Relaxed structures from a DFT study of Hf on W's site at the 1/2⟨111⟩ 71° mixed dislocation in W (Im-3m)

They can include metastable forms and reference structures, such as a clean host or a free molecule. Learned potentials proposed many of the starting structures, and made any amorphous part.

The defect in the dipole's cell (HfW608), relaxed in PBEsol with the first 411 atoms held:
609
Lattice="37.532 0 -0.4553 1.2473 31.2353 0.4388 0 0 8.1959" pbc="T T T"
W 36.922 8.81 -0.157
W 25.342 1.913 -0.13
W 33.29 2.059 -0.055
W 29.279 4.149 -0.1
W 21.42 4.219 -0.142
W 37.208 4.397 -0.07
W 25.363 6.362 -0.116
W 33.159 6.452 -0.11
W 17.566 6.561 -0.118
W 29.231 8.595 -0.12
W 21.526 8.669 -0.101
W 17.797 11.057 -0.054
W 37.399 0.061 0.01
W 13.908 8.953 -0.039
W 6.756 9.249 0.12
W 10.371 11.446 0.058
W 6.653 13.708 0.131
W 2.994 11.273 0.212
W 22.564 31.059 0.244
W 3.523 6.744 0.343
W 30.574 30.956 0.372
W 3.838 2.419 0.469
W 34.691 28.949 0.456
W 7.911 0.322 0.568
W 7.907 4.784 0.565
W 15.943 0.062 0.672
W 20.04 2.066 0.737
W 11.978 2.424 0.666
W 35.546 11.012 0.735
W 27.98 1.911 0.811
W 24.043 4.155 0.781
W 31.907 4.207 0.823
W 16.131 4.413 0.751
W 27.957 6.356 0.797
W 20.171 6.474 0.792
W 35.771 6.537 0.798
W 12.288 6.76 0.789
W 24.091 8.611 0.802
W 31.803 8.641 0.783
W 16.423 8.842 0.838
W 20.313 10.959 0.836
W 35.968 2.169 0.872
W 12.826 11.303 0.92
W 16.62 13.393 0.892
W 16.709 17.959 0.935
W 9.076 9.259 1.008
W 9.16 13.718 0.997
W 12.926 15.843 0.955
W 9.161 18.182 1.005
W 5.337 20.39 1.029
W 12.977 20.359 0.983
W 1.452 22.523 1.033
W 16.852 22.491 0.982
W 9.16 22.655 1.008
W 13.052 24.835 1.013
W 5.264 24.85 1.003
W 1.271 26.945 0.972
W 17.036 26.93 1.043
W 9.16 27.111 1.008
W 5.193 29.272 0.968
W 13.122 29.267 1.047
W 5.451 11.428 1.072
W 1.678 13.475 1.123
W 5.385 15.907 1.051
W 1.591 18.018 1.079
W 21.138 28.942 1.104
W 1.912 8.925 1.174
W 25.244 30.956 1.188
W 2.36 4.516 1.311
W 6.277 6.861 1.318
W 33.258 31.059 1.315
W 2.561 0.18 1.399
W 6.558 2.53 1.437
W 37.383 29.07 1.386
W 10.575 0.283 1.526
W 14.682 2.297 1.61
W 10.719 4.663 1.593
W 22.698 1.971 1.667
W 30.627 1.967 1.747
W 26.66 4.128 1.707
W 18.784 4.309 1.671
W 34.549 4.293 1.742
W 22.768 6.404 1.702
W 30.556 6.389 1.712
W 14.949 6.658 1.708
W 26.66 8.584 1.707
W 18.968 8.748 1.732
W 34.368 8.715 1.682
W 11.452 9.096 1.848
W 15.3 11.17 1.795
W 15.421 15.735 1.838
W 7.911 11.514 1.931
W 11.654 13.638 1.864
W 7.902 15.95 1.929
W 11.69 18.141 1.892
W 15.507 20.279 1.878
W 7.886 20.421 1.924
W 4.017 22.598 1.932
W 11.729 22.629 1.912
W 15.649 24.765 1.923
W 7.863 24.883 1.917
W 3.912 27.032 1.891
W 11.777 27.084 1.933
W 7.839 29.327 1.903
W 4.376 9.074 2.019
W 4.16 13.613 1.998
W 4.102 18.114 1.963
W 15.78 29.173 1.978
W 19.877 31.177 2.043
W 0.517 11.131 2.072
W 27.909 30.916 2.146
W 0.861 6.637 2.158
W 35.952 31.177 2.249
W 5.245 0.282 2.342
W 1.129 2.289 2.257
W 5.096 4.655 2.27
W 9.261 2.533 2.429
W 13.256 0.18 2.469
W 17.369 2.176 2.541
W 9.531 6.867 2.54
W 25.342 1.913 2.602
W 29.279 4.149 2.632
W 21.42 4.219 2.59
W 13.451 4.529 2.555
W 25.363 6.362 2.616
W 33.159 6.452 2.622
W 17.566 6.561 2.614
W 29.231 8.595 2.612
W 21.526 8.669 2.631
W 36.922 8.81 2.575
W 37.399 0.061 2.742
W 33.29 2.059 2.677
W 37.208 4.397 2.662
W 13.908 8.953 2.693
W 17.797 11.057 2.678
W 14.137 13.515 2.74
W 10.371 11.446 2.79
W 10.42 15.925 2.807
W 14.206 18.062 2.78
W 6.628 18.173 2.849
W 10.435 20.409 2.82
W 6.588 22.644 2.835
W 14.294 22.57 2.815
W 2.66 24.786 2.824
W 10.456 24.877 2.831
W 6.541 27.09 2.815
W 2.529 29.18 2.769
W 10.478 29.326 2.844
W 6.756 9.249 2.852
W 2.994 11.273 2.944
W 6.653 13.708 2.863
W 2.88 15.809 2.904
W 2.798 20.323 2.869
W 14.401 27.02 2.856
W 18.451 29.062 2.905
W 22.564 31.059 2.976
W 3.523 6.744 3.075
W 30.574 30.956 3.104
W 3.838 2.419 3.201
W 34.69 28.949 3.188
W 7.911 0.322 3.3
W 7.907 4.784 3.297
W 15.943 0.062 3.404
W 11.978 2.424 3.398
W 27.98 1.911 3.543
W 20.04 2.066 3.469
W 24.043 4.155 3.513
W 16.131 4.413 3.483
W 27.957 6.356 3.529
W 20.171 6.474 3.524
W 35.771 6.537 3.53
W 12.288 6.76 3.521
W 24.091 8.611 3.534
W 31.803 8.641 3.515
W 35.546 11.012 3.467
W 35.968 2.169 3.604
W 31.907 4.207 3.555
W 16.423 8.842 3.57
W 20.313 10.959 3.568
W 16.62 13.393 3.624
W 9.076 9.259 3.741
W 12.826 11.303 3.652
W 9.16 13.718 3.729
W 12.926 15.843 3.687
W 16.709 17.959 3.667
W 9.161 18.182 3.737
W 12.977 20.359 3.715
W 16.852 22.491 3.714
W 9.16 22.655 3.74
W 13.052 24.835 3.745
W 5.264 24.85 3.735
W 1.271 26.945 3.704
W 9.16 27.111 3.74
W 5.193 29.272 3.7
W 5.451 11.428 3.804
W 5.385 15.907 3.783
W 1.591 18.018 3.811
W 5.337 20.39 3.761
W 1.452 22.523 3.765
W 17.036 26.93 3.775
W 21.138 28.942 3.835
W 13.122 29.267 3.779
W 1.912 8.925 3.906
W 1.678 13.475 3.855
W 25.244 30.956 3.92
W 2.36 4.516 4.043
W 6.277 6.861 4.05
W 33.258 31.059 4.047
W 2.561 0.18 4.131
W 37.383 29.07 4.118
W 6.558 2.53 4.169
W 10.576 0.283 4.258
W 14.682 2.297 4.342
W 10.719 4.663 4.325
W 22.698 1.971 4.399
W 26.66 4.128 4.439
W 18.784 4.309 4.403
W 22.768 6.404 4.434
W 30.556 6.389 4.444
W 14.949 6.658 4.44
W 26.66 8.584 4.439
W 34.368 8.715 4.414
W 30.627 1.967 4.479
W 34.549 4.293 4.474
W 18.968 8.748 4.464
W 15.3 11.17 4.526
W 11.452 9.096 4.58
W 11.655 13.638 4.596
W 15.421 15.735 4.57
W 11.69 18.141 4.624
W 15.507 20.279 4.61
W 11.729 22.629 4.644
W 7.863 24.883 4.649
W 3.912 27.032 4.623
W 7.839 29.327 4.635
W 7.911 11.514 4.663
W 4.16 13.613 4.73
W 7.902 15.95 4.661
W 4.102 18.114 4.695
W 7.886 20.421 4.656
W 4.017 22.598 4.664
W 15.649 24.765 4.655
W 11.777 27.084 4.665
W 15.78 29.173 4.71
W 4.376 9.074 4.751
W 0.517 11.131 4.804
W 19.877 31.177 4.775
W 0.861 6.637 4.89
W 27.908 30.916 4.878
W 1.129 2.289 4.989
W 5.096 4.655 5.002
W 35.952 31.177 4.981
W 5.245 0.282 5.074
W 13.256 0.18 5.201
W 9.261 2.533 5.161
W 25.342 1.913 5.334
W 17.369 2.176 5.273
W 21.42 4.219 5.322
W 13.451 4.529 5.287
W 25.363 6.362 5.348
W 17.566 6.561 5.346
W 9.53 6.866 5.272
W 29.231 8.595 5.344
W 36.922 8.81 5.307
W 33.29 2.059 5.409
W 29.279 4.149 5.364
W 37.207 4.397 5.394
W 33.159 6.452 5.354
W 21.526 8.669 5.363
W 13.908 8.953 5.425
W 17.797 11.057 5.41
W 37.399 0.061 5.474
W 10.371 11.446 5.522
W 14.137 13.515 5.472
W 10.42 15.925 5.539
W 14.206 18.062 5.511
W 14.294 22.57 5.547
W 6.541 27.09 5.547
W 2.529 29.18 5.501
W 6.756 9.249 5.584
W 6.653 13.708 5.595
W 2.88 15.809 5.636
W 6.628 18.173 5.581
W 2.798 20.323 5.601
W 10.435 20.409 5.552
W 6.588 22.644 5.567
W 2.66 24.786 5.556
W 10.456 24.877 5.563
W 14.401 27.02 5.588
W 18.451 29.062 5.637
W 10.478 29.326 5.576
W 2.994 11.273 5.676
W 22.564 31.059 5.708
W 3.523 6.744 5.807
W 30.574 30.956 5.836
W 3.838 2.419 5.933
W 34.69 28.949 5.92
W 7.911 0.322 6.032
W 7.907 4.784 6.029
W 15.943 0.062 6.136
W 11.978 2.424 6.13
W 20.04 2.066 6.201
W 24.043 4.155 6.245
W 16.131 4.413 6.215
W 31.803 8.641 6.246
W 35.546 11.012 6.199
W 27.98 1.911 6.275
W 35.968 2.169 6.336
W 31.907 4.207 6.287
W 27.957 6.356 6.261
W 20.171 6.474 6.256
W 35.771 6.537 6.262
W 12.288 6.76 6.253
W 24.091 8.611 6.266
W 16.423 8.842 6.302
W 20.313 10.959 6.3
W 12.826 11.303 6.384
W 16.62 13.393 6.356
W 12.926 15.843 6.419
W 16.709 17.959 6.399
W 12.977 20.359 6.447
W 16.852 22.491 6.446
W 1.271 26.945 6.436
W 5.193 29.272 6.432
W 9.076 9.26 6.472
W 5.451 11.428 6.536
W 9.16 13.718 6.46
W 5.385 15.907 6.515
W 1.591 18.018 6.543
W 9.161 18.182 6.469
W 5.337 20.39 6.493
W 1.452 22.523 6.497
W 9.16 22.655 6.472
W 13.052 24.835 6.477
W 5.264 24.85 6.467
W 17.036 26.93 6.507
W 9.16 27.111 6.472
W 13.122 29.267 6.511
W 1.912 8.925 6.638
W 1.678 13.475 6.587
W 21.138 28.942 6.567
W 25.244 30.956 6.652
W 2.36 4.516 6.775
W 6.277 6.861 6.782
W 33.258 31.059 6.779
W 2.561 0.18 6.863
W 6.558 2.53 6.901
W 37.383 29.07 6.85
W 10.575 0.283 6.99
W 22.698 1.971 7.132
W 14.682 2.297 7.074
W 18.784 4.309 7.135
W 10.719 4.663 7.057
W 34.368 8.715 7.146
W 30.627 1.967 7.211
W 26.66 4.128 7.171
W 34.549 4.293 7.206
W 22.768 6.404 7.166
W 30.556 6.389 7.176
W 14.949 6.658 7.172
W 26.66 8.584 7.171
W 18.968 8.748 7.196
W 11.452 9.096 7.312
W 15.3 11.17 7.259
W 11.654 13.638 7.328
W 15.421 15.735 7.302
W 15.507 20.279 7.342
W 7.911 11.514 7.395
W 7.902 15.95 7.393
W 4.102 18.114 7.427
W 11.69 18.141 7.356
W 7.886 20.421 7.388
W 4.017 22.598 7.396
W 11.729 22.629 7.376
W 15.649 24.765 7.387
W 7.863 24.883 7.381
W 3.912 27.032 7.355
W 11.777 27.084 7.397
W 15.78 29.173 7.442
W 7.839 29.327 7.367
W 4.376 9.074 7.483
W 0.517 11.131 7.536
W 4.16 13.613 7.462
W 19.877 31.177 7.507
W 0.861 6.637 7.622
W 27.909 30.916 7.61
W 1.129 2.289 7.721
W 5.096 4.655 7.734
W 35.952 31.177 7.713
W 5.245 0.282 7.806
W 13.256 0.18 7.933
W 9.261 2.532 7.893
W 17.369 2.176 8.005
W 13.451 4.529 8.019
W 9.531 6.866 8.004
W 14.137 13.515 8.204
W 14.206 18.062 8.244
W 2.529 29.18 8.234
W 10.42 15.925 8.271
W 6.628 18.173 8.313
W 2.798 20.323 8.333
W 10.435 20.409 8.284
W 6.588 22.644 8.299
W 14.294 22.57 8.279
W 2.66 24.786 8.288
W 10.456 24.877 8.295
W 14.401 27.02 8.32
W 6.541 27.09 8.279
W 10.478 29.326 8.308
W 2.88 15.809 8.368
W 18.451 29.062 8.369
W 33.023 10.914 -0.154
W 36.726 13.341 -0.214
W 25.384 10.828 -0.106
W 29.192 13.062 -0.135
W 21.613 13.176 -0.065
W 26.289 24.386 0.166
W 22.368 26.71 0.159
W 26.558 28.709 0.285
W 30.727 26.588 0.444
W 35.305 20.107 0.642
W 34.96 24.602 0.555
W 31.718 13.123 0.75
W 35.433 15.553 0.689
W 31.665 17.622 0.715
W 31.446 22.166 0.692
W 27.934 10.816 0.79
W 24.129 13.097 0.823
W 27.919 15.279 0.785
Hf 27.909 19.731 0.783
W 20.398 15.503 0.876
W 24.162 17.596 0.851
W 20.519 20.069 0.919
W 24.367 22.144 0.867
W 20.87 24.581 1.006
W 25.099 26.581 1.121
W 29.263 28.711 1.278
W 29.544 24.391 1.404
W 33.461 26.723 1.403
W 37.808 20.226 1.523
W 33.91 22.313 1.538
W 37.582 24.701 1.46
W 34.23 13.219 1.635
W 37.921 15.684 1.569
W 34.144 17.762 1.589
W 30.483 10.847 1.685
W 22.842 10.878 1.73
W 26.658 13.054 1.709
W 30.438 15.324 1.666
W 26.648 17.492 1.73
W 30.402 19.812 1.65
W 26.741 22.02 1.719
W 19.111 13.279 1.779
W 22.893 15.394 1.759
W 19.199 17.846 1.822
W 22.989 19.936 1.8
W 19.396 22.396 1.876
W 23.532 24.479 1.924
W 19.689 26.826 1.963
W 23.84 28.817 2.048
W 27.913 26.462 2.149
W 31.983 28.822 2.245
W 36.145 26.841 2.329
W 36.432 22.428 2.415
W 32.299 24.496 2.371
W 36.726 13.341 2.518
W 32.942 15.427 2.541
W 36.629 17.896 2.471
W 32.829 19.964 2.499
W 25.385 10.828 2.625
W 33.023 10.915 2.577
W 29.193 13.062 2.597
W 25.401 15.312 2.638
W 29.168 17.523 2.586
W 29.067 21.996 2.594
W 21.613 13.176 2.666
W 17.91 15.619 2.723
W 21.681 17.723 2.707
W 25.446 19.796 2.664
W 18.023 20.182 2.768
W 21.909 22.286 2.754
W 18.254 24.678 2.831
W 26.283 24.386 2.906
W 22.367 26.71 2.891
W 26.558 28.709 3.017
W 30.727 26.588 3.177
W 34.96 24.602 3.288
W 35.433 15.553 3.421
W 31.665 17.619 3.45
W 35.309 20.107 3.374
W 31.449 22.169 3.427
W 27.934 10.817 3.522
W 31.719 13.121 3.483
W 27.921 15.278 3.521
W 27.908 19.726 3.546
W 24.128 13.093 3.554
W 20.399 15.503 3.608
W 24.16 17.598 3.586
W 24.363 22.145 3.602
W 20.518 20.069 3.652
W 20.87 24.581 3.738
W 25.096 26.583 3.853
W 29.262 28.711 4.01
W 29.549 24.385 4.132
W 33.462 26.723 4.135
W 37.582 24.701 4.192
W 37.921 15.684 4.301
W 34.145 17.763 4.32
W 37.806 20.226 4.255
W 33.911 22.313 4.269
W 30.483 10.846 4.416
W 26.658 13.053 4.439
W 34.231 13.219 4.366
W 30.438 15.325 4.397
W 30.378 19.812 4.371
W 26.743 21.993 4.437
W 22.843 10.879 4.462
W 19.111 13.279 4.511
W 22.893 15.393 4.489
W 26.656 17.511 4.452
W 22.99 19.935 4.53
W 19.199 17.845 4.554
W 19.396 22.397 4.608
W 23.531 24.481 4.656
W 19.688 26.826 4.695
W 23.84 28.816 4.78
W 27.913 26.46 4.881
W 31.983 28.822 4.978
W 36.432 22.429 5.148
W 32.299 24.497 5.104
W 36.145 26.842 5.061
W 36.629 17.896 5.204
W 32.83 19.965 5.23
W 33.023 10.915 5.31
W 29.193 13.062 5.331
W 36.726 13.341 5.25
W 32.941 15.427 5.275
W 29.171 17.521 5.311
W 29.065 22.003 5.325
W 25.385 10.827 5.358
W 21.612 13.175 5.399
W 25.398 15.308 5.369
W 21.681 17.723 5.44
W 25.441 19.794 5.39
W 17.91 15.619 5.455
W 18.023 20.182 5.501
W 21.909 22.285 5.487
W 26.285 24.38 5.635
W 18.254 24.678 5.564
W 22.367 26.711 5.623
W 26.559 28.709 5.749
W 30.73 26.591 5.908
W 34.96 24.602 6.019
W 35.306 20.107 6.105
W 31.72 13.12 6.214
W 27.916 15.278 6.245
W 35.433 15.553 6.152
W 31.666 17.624 6.176
W 27.911 19.726 6.216
W 31.45 22.167 6.154
W 27.934 10.817 6.253
W 24.129 13.095 6.286
W 20.399 15.503 6.34
W 24.162 17.593 6.312
W 24.364 22.147 6.328
W 20.515 20.069 6.384
W 20.87 24.58 6.47
W 25.099 26.58 6.584
W 29.263 28.711 6.742
W 29.55 24.391 6.86
W 37.582 24.701 6.925
W 33.462 26.723 6.868
W 37.921 15.684 7.033
W 37.807 20.226 6.988
W 33.911 22.314 7.002
W 30.483 10.846 7.149
W 34.231 13.219 7.099
W 30.435 15.33 7.128
W 34.145 17.762 7.053
W 30.373 19.814 7.097
W 22.843 10.879 7.194
W 26.658 13.053 7.173
W 19.111 13.279 7.243
W 22.892 15.393 7.222
W 26.659 17.514 7.177
W 26.742 21.986 7.168
W 19.199 17.845 7.286
W 22.991 19.934 7.261
W 19.396 22.397 7.34
W 23.53 24.481 7.389
W 19.688 26.826 7.427
W 23.841 28.816 7.513
W 27.913 26.462 7.613
W 31.984 28.822 7.71
W 32.298 24.495 7.836
W 36.145 26.841 7.793
W 36.628 17.897 7.936
W 36.432 22.428 7.88
W 32.941 15.428 8.005
W 29.18 17.501 8.033
W 32.831 19.966 7.96
W 29.067 22.03 8.043
W 25.398 15.306 8.099
W 25.418 19.793 8.11
W 17.91 15.619 8.187
W 21.682 17.722 8.171
W 18.022 20.182 8.233
W 21.911 22.285 8.218
W 18.254 24.678 8.295
